Simulation summary

| Compound | Symmetry | System | Method | Result | observed |
|---|---|---|---|---|---|
| elemental iron (Fe) | Fm-3m, No. 225 | (111) surface, slab thickness = 7.9 Å | EAM (force field) | surface energy 1.25 J/m2 | Fe (α (bcc), Im-3m): mean surface energy = 2.2 J/m² |
| zinc-blende BP | F-43m | (110) surface, 20.8 Å film | rev-vdW-DF2 | ionization potential 5.68 eV | - |
| wurtzite MgO | P63mc | (11-20) surface, 5.0 Å film | PBE | electron affinity 2.63 eV | MgO (Fm-3m): electron affinity = 1.2 eV |
| ordered Sc0.5In0.5N (10-10) | R-3m, No. 166 | slab thickness = 3.7 Å | PBEsol | mean distance to the nearest neighbour 2.125 Å; distance between the film's outermost nuclei 2.391 Å; shortest distance between two atoms 2.052 Å | - |